Calculated properties

With r2SCAN+rVV10, we obtain for one Pd atom on free-standing monolayer h-BN with a single B vacancy, at 4% biaxial tension (at the site where it adsorbs) (remark: this method missed its lab check) an out-of-plane distance from the center plane of the sheet of 0.96 angstrom.

Calculations on an isolated Pb atom on unsupported graphene with a carbon divacancy (transition state for permeation through the layer) with r2SCAN+rVV10 (remark: the highest hop lies on one face, not in the crossing) yield an out-of-plane distance from the center plane of the sheet of 1.90 angstrom, a Bader charge of Pb of 0.96 e, a Hirshfeld-partitioned spin magnetization on Pb of 0.00 μ_B, a total magnetisation of 0 μ_B, a minimum Pb–C distance of 2.48 angstrom and an energy cost of deforming the sheet of 0.99 eV.

With r2SCAN+rVV10, we obtain for one Ir atom on free-standing pristine monolayer 1H-WSe2 (at the transition state for passing through) an out-of-plane distance from the center plane of the sheet of 0.74 angstrom, a Bader charge of Ir of -0.31 e, a Hirshfeld-partitioned spin magnetization on Ir of 0.14 μ_B, a total magnetisation of 1 μ_B, a minimum Ir–Se distance of 2.39 angstrom and a minimum Ir–W distance of 2.40 angstrom.

With r2SCAN+rVV10, we obtain for single Mn atom on freestanding 1H-phase MoTe₂ monolayer with two Te vacancies on opposite faces at nearest sites (transition state for permeation through the layer) an out-of-plane distance from the center plane of the sheet of 0.53 angstrom, a Bader charge of Mn of 0.35 e, a Hirshfeld-partitioned spin magnetization on Mn of 3.39 μ_B, a total magnetisation of 1 μ_B, a minimum Mn–Mo distance of 2.33 angstrom and a minimum Mn–Te distance of 2.74 angstrom.

With rev-vdW-DF2, we obtain for one Mo atom on a perfect, vacancy-free 1H-NbS₂ ML sheet (freestanding) (at the site where it adsorbs) (remark: the same calculation in r2SCAN+rVV10 missed its lab check) an out-of-plane distance from the center plane of the sheet of 2.14 angstrom.

Calculations on one Ir atom on free-standing pristine monolayer 1H-MoS2, at 6% biaxial tension (where it lands) with r2SCAN+rVV10 (remark: this method missed its lab check) yield an out-of-plane distance from the center plane of the sheet of 1.28 angstrom.

With r2SCAN+rVV10, we obtain for single Al atom on freestanding 1H-WSe₂ monolayer with two adjacent Se column vacancies (four Se atoms missing) (at the global minimum of the potential energy surface) an out-of-plane distance from the center plane of the sheet of 1.40 angstrom, a Bader charge of Al of 1.41 e, a Hirshfeld-partitioned spin magnetization on Al of 0.00 μ_B, a total magnetisation of 1 μ_B, a minimum Al–W distance of 2.48 angstrom and a minimum Al–Se distance of 2.52 angstrom.

Calculations on one Y adatom on free-standing monolayer 1H-MoS₂ with a 21.8° pentagon-heptagon tilt boundary containing S-S bonds (at the site where it adsorbs) with r2SCAN+rVV10 (remark: this method missed its lab check) yield an out-of-plane distance from the center plane of the sheet of 2.55 angstrom.

With r2SCAN+rVV10, we obtain for a single Ag adatom on free-standing monolayer h-BN containing a B monovacancy with its 3 edge atoms substituted by O (transition state for permeation through the layer) an out-of-plane distance from the center plane of the sheet of 0.15 angstrom, a Bader charge of Ag of 0.40 e, a Hirshfeld-partitioned spin magnetization on Ag of 0.36 μ_B, a total magnetisation of 1 μ_B, a minimum Ag–B distance of 2.01 angstrom and a minimum Ag–O distance of 2.17 angstrom.

With r2SCAN+rVV10, we obtain for one Pt adatom on unsupported graphene with a tri-vacancy (at the site where it adsorbs) (remark: this method missed its lab check) an out-of-plane distance from the center plane of the sheet of 0.01 angstrom.

With r2SCAN+rVV10, we obtain for Au on free-standing pristine 1L 1H-MoS₂ under +2% biaxial strain (tensile) (at the site where it adsorbs) (remark: this method missed its lab check) an out-of-plane distance from the center plane of the sheet of 3.81 angstrom.

With r2SCAN+rVV10, we obtain for an isolated V atom on unsupported graphene with a divacancy whose rim has 4 C sites occupied by N (at the site where it adsorbs) (remark: this method missed its lab check) an out-of-plane distance from the center plane of the sheet of 0.51 angstrom.